Relaxed structures from a DFT study of the aqueous oxidation of the Si-H bond of Si(OH)-H on an edge of a ten-atom cage cut from silicon and capped with H, as on a (100) face (a cluster model of silicon) by H2O2 with HCl; 3 further explicit waters, its parts already together

They can include metastable forms and fragments. Learned potentials proposed many of the starting structures.

The reactants' complex (1 Cl, 25 H, 6 O and 10 Si atoms, singlet), relaxed in B3LYP-D4 in a continuum of water:
42
pbc="F F F"
O 1.442 -0.877 -0.638
Si 0.653 -1.22 0.816
H 1.292 -2.419 1.427
Si -1.622 -1.617 0.396
Si -2.778 -1.874 2.424
Si -2.518 0.057 3.732
Si -3.358 1.908 2.556
Si -2.182 2.179 0.541
Si -2.468 0.244 -0.759
Si 0.078 2.548 1.063
Si 0.944 0.669 2.173
Si -0.235 0.367 4.181
O 3.935 0.361 -1.02
O 3.719 0.786 -2.38
Cl 1.462 -3.013 -2.782
O 1.124 0.998 -2.458
O 0.315 -0.53 -4.297
O 4.023 -1.448 -3.732
H 1.47 -1.614 -1.316
H -1.773 -2.845 -0.437
H -4.222 -2.109 2.145
H -2.254 -3.059 3.159
H -3.26 -0.105 5.016
H -4.806 1.704 2.275
H -3.221 3.136 3.388
H -2.723 3.36 -0.194
H -1.776 0.385 -2.068
H -3.921 0.053 -1.029
H 0.867 2.829 -0.166
H 0.182 3.736 1.955
H 2.397 0.858 2.453
H 0.3 -0.815 4.914
H -0.044 1.566 5.042
H 3.092 -0.101 -0.787
H 2.133 1.061 -2.56
H 3.899 -0.053 -2.914
H 0.766 0.433 -3.263
H 1.044 0.378 -1.672
H 0.588 -1.399 -3.909
H -0.655 -0.557 -4.335
H 4.821 -1.949 -3.502
H 3.269 -2.014 -3.438

The products' complex (1 Cl, 25 H, 6 O and 10 Si atoms, singlet), relaxed in B3LYP-D4 in a continuum of water:
42
pbc="F F F"
O -2.007 0.195 0.583
Si -0.368 -0.027 0.401
H 0.318 -0.01 2.586
Si 0.697 1.996 -0.149
Si 2.991 1.561 -0.374
Si 3.33 -0.077 -2.023
Si 2.46 0.695 -4.063
Si 0.158 1.109 -3.851
Si -0.182 2.737 -2.194
Si -0.931 -0.885 -3.257
Si -0.065 -1.682 -1.228
Si 2.239 -2.071 -1.434
O 0.274 -0.647 1.821
O -1.515 -1.17 5.184
Cl 0.034 1.332 4.142
O -1.19 -2.489 3.029
O -2.482 2.087 2.405
O -3.255 -2.048 1.595
H -2.271 0.926 1.213
H 0.46 3.016 0.912
H 3.545 1.094 0.928
H 3.716 2.804 -0.76
H 4.792 -0.338 -2.171
H 3.159 1.947 -4.467
H 2.693 -0.322 -5.126
H -0.383 1.6 -5.151
H -1.638 3.011 -2.044
H 0.481 4.006 -2.606
H -2.395 -0.644 -3.118
H -0.733 -1.899 -4.329
H -0.773 -2.925 -0.805
H 2.491 -3.1 -2.48
H 2.778 -2.587 -0.145
H -0.539 -1.888 2.546
H -1.028 -0.336 4.962
H -2.921 -1.236 1.139
H -2.066 -2.405 2.486
H -1.053 -1.54 5.954
H -2.368 2.981 2.046
H -1.712 1.955 3.007
H -3.395 -2.702 0.892
H -1.344 -2.022 3.941

An intermediate (1 Cl, 25 H, 6 O and 10 Si atoms, singlet), relaxed in B3LYP-D4 in a continuum of water:
42
pbc="F F F"
O -2.285 0.603 -0.304
Si -0.744 -0.784 -0.566
H -1.723 -1.48 -1.428
Si 0.657 1.012 -1.192
Si 2.859 0.471 -0.576
Si 2.96 -0.003 1.721
Si 2.32 1.935 2.882
Si 0.124 2.526 2.296
Si 0.064 2.95 -0.013
Si -1.276 0.753 2.933
Si -0.7 -1.188 1.748
Si 1.509 -1.752 2.31
O 0.187 -3.324 -0.811
O 0.61 -1.951 -1.04
Cl -2.739 1.289 -3.216
O -0.978 -0.863 -4.592
O 1.009 -1.945 -3.523
O -4.427 -0.566 0.798
H -3.105 0.186 0.085
H 0.63 1.263 -2.66
H 3.752 1.637 -0.841
H 3.381 -0.673 -1.373
H 4.357 -0.367 2.103
H 3.254 3.049 2.551
H 2.403 1.699 4.351
H -0.264 3.762 3.039
H 1.069 4.013 -0.304
H -1.265 3.471 -0.425
H -2.707 1.106 2.73
H -1.083 0.516 4.393
H -1.619 -2.298 2.134
H 1.922 -3.007 1.619
H 1.622 -2.001 3.775
H -2.538 0.907 -1.221
H -4.47 -0.304 1.732
H 0.9 -3.653 -0.232
H -1.491 -0.17 -4.093
H -0.749 -0.453 -5.442
H 1.816 -1.437 -3.724
H 0.185 -1.45 -3.969
H 0.882 -1.95 -2.48
H -4.31 -1.53 0.822

An intermediate (1 Cl, 25 H, 6 O and 10 Si atoms, singlet), relaxed in B3LYP-D4 in a continuum of water:
42
pbc="F F F"
O -2.363 0.481 -0.433
Si -0.904 -0.604 -0.546
H -1.465 -1.572 -1.506
Si 0.646 1.035 -1.207
Si 2.845 0.469 -0.609
Si 2.962 -0.027 1.68
Si 2.356 1.906 2.867
Si 0.157 2.517 2.311
Si 0.066 2.962 0.006
Si -1.261 0.751 2.935
Si -0.706 -1.183 1.719
Si 1.497 -1.759 2.281
O 0.361 -3.461 -0.788
O 0.896 -2.135 -0.939
Cl -2.903 1.421 -3.132
O -1.128 -0.826 -4.499
O 1.173 -1.871 -3.495
O -4.468 -0.386 0.723
H -3.212 0.126 0.029
H 0.569 1.297 -2.669
H 3.704 1.659 -0.873
H 3.371 -0.65 -1.434
H 4.358 -0.413 2.039
H 3.291 3.016 2.531
H 2.453 1.654 4.332
H -0.222 3.747 3.067
H 1.042 4.046 -0.3
H -1.287 3.447 -0.379
H -2.686 1.12 2.715
H -1.081 0.489 4.39
H -1.651 -2.285 2.058
H 1.908 -3.049 1.665
H 1.559 -1.932 3.76
H -2.633 0.871 -1.344
H -4.444 -0.156 1.667
H 1.09 -3.924 -0.336
H -1.641 -0.112 -4.053
H -1.044 -0.533 -5.419
H 1.904 -1.273 -3.714
H 0.357 -1.438 -3.858
H 1.054 -2.07 -1.943
H -4.522 -1.355 0.7

The products' complex (1 Cl, 25 H, 6 O and 10 Si atoms, singlet), relaxed in B3LYP-D4 in a continuum of water:
42
pbc="F F F"
O -1.978 0.351 0.629
Si -0.344 0.082 0.493
H 0.053 0.055 2.755
Si 0.742 2.069 -0.151
Si 3.038 1.612 -0.304
Si 3.401 -0.113 -1.856
Si 2.579 0.559 -3.95
Si 0.279 1.008 -3.807
Si -0.078 2.727 -2.247
Si -0.837 -0.944 -3.131
Si -0.021 -1.653 -1.049
Si 2.284 -2.067 -1.185
O 0.294 -0.452 1.939
O -2.193 -1.757 3.958
Cl -0.892 0.933 4.463
O -0.198 -2.947 2.912
O -2.57 2.389 2.227
O -3.577 -1.472 1.862
H -2.251 1.163 1.147
H 0.496 3.138 0.862
H 3.561 1.209 1.031
H 3.783 2.827 -0.738
H 4.864 -0.391 -1.961
H 3.302 1.779 -4.406
H 2.819 -0.515 -4.954
H -0.232 1.431 -5.143
H -1.534 3.025 -2.148
H 0.61 3.964 -2.71
H -2.301 -0.687 -3.033
H -0.628 -2.012 -4.147
H -0.746 -2.873 -0.59
H 2.553 -3.154 -2.167
H 2.791 -2.513 0.142
H 0.151 -2.12 2.497
H -1.817 -0.85 4.181
H -3.05 -0.816 1.337
H 0.493 -3.25 3.521
H -1.39 -2.313 3.613
H -2.124 3.211 1.97
H -2.067 2.061 3.009
H -4.447 -1.065 1.997
H -2.819 -1.628 3.132
